Calculated properties

| Compound | Symmetry | System | Theory | Remark | Result |
|---|---|---|---|---|---|
| CoPt$_3$Ni$_2$ | C2/m | Co$_{Ni}^{0}$ center (site 2 of 3), 36-atom cell | r2SCAN | doubtful: the cells may be in different spin or electronic states, so their differences needn't come from the stated change | density of states within about 0.4 eV of the Fermi level 0.902 states/eV per atom; spin polarisation near the Fermi level -60.09 % |
| orthorhombic tungsten phosphide | - | B$_{P}$ center, 1 in 16 | PET-OMAD-S (machine-learned potential) | - | substitution energy 1.12 eV |
| PdPtNi2Ge2 | P4mm | Si substituting for Ge (next to 4 Ni, 1 Pd and 4 Pt), 1 in 8 | optB88-vdW | doubtful: it includes the strain energy of another functional's geometry | substitution energy -0.65 eV |
| Na$_5$InS$_4$ | P2$_1$/m | V$_{S}^{0}$ center (site 2 of 3), 40-atom cell | r2SCAN | - | mean outward shift of the defect site's first shell of neighbours 0.032 Å; largest shift of a host atom 0.806 Å |
| Mg3Cd4Se2Te5 | P1 | Ga substituting for Cd (site 1 of 4), 1 in 8 | rSCAN | doubtful: it includes the strain energy of another functional's geometry | substitution energy 1.22 eV |
| YbFe$_4$Ge$_2$ | P4$_2$/mnm | - | rMS-RPBEl | 4f moments left out | density of states within about 0.4 eV of the Fermi level 0.829 states/eV per atom; spin polarisation near the Fermi level -23.00 %; largest spin moment on one atom 1.864 μB |
| ordered Sn$_{0.5}$Ge$_{0.5}$ | Cm | P$_{Ge}$ center (site 4 of 4), 1 in 16 | r2SCAN | - | density of states within about 0.4 eV of the Fermi level 0.190 states/eV per atom |
| Bi$_2$Sb$_4$Se$_3$Te$_6$ | Cm | ultrathin sheet, 1 layer | PBEsol+D3(BJ) | - | hole mass (harmonic mean over directions) 0.465 m_e |
| AgCu4Al3 | Pmma | neutral Ag-on-Al antisite (site 1 of 3), 32-atom cell | r2SCAN | - | mean outward shift of the defect site's first shell of neighbours 0.039 Å; largest shift of a host atom 0.088 Å |
| coldwellite (Pd$_3$Ag$_2$S) | - | - | PET-OMAD-S (machine-learned potential) | without LO-TO splitting | top optical phonon 415 cm⁻¹ |
| Mn$_4$Co$_8$Zn$_3$In | Pm-3m | - | LDA | - | energy of formation 0.05 eV per atom |
| Ba$_2$SrAlO | P4/mmm | - | PBEsol | - | volume 29.7 Å³ per atom |